First-principles data

Cu<sub>7</sub>Ni<sub>2</sub> in P-31m, neutral Ni-on-Cu antisite (next to 6 Cu and 6 Ni), supercell size: 27 atoms by DFT (PBEsol) → density of states N(E) averaged over approximately E<sub>F</sub> ± 0.4 eV 0.624 states/eV per atom
AuSbSn in F-43m, Sb-site Bi, substituted fraction x = 1/8 by HSE12s → density of states N(E) averaged over approximately E<sub>F</sub> ± 0.4 eV 0.315 states/eV per atom
PtTa2S6 in C2/m, Se substituting for S (site 2 of 3), 1 in 18 by vdW-DF-cx → density of states N(E) averaged over approximately E<sub>F</sub> ± 0.4 eV 0.133 states/eV per atom
AuNi<sub>2</sub>Sn<sub>4</sub> in R-3m, Au-site Zn, substituted fraction x = 1/4 by r2SCAN+SOC → density of states N(E) averaged over approximately E<sub>F</sub> ± 0.4 eV 0.364 states/eV per atom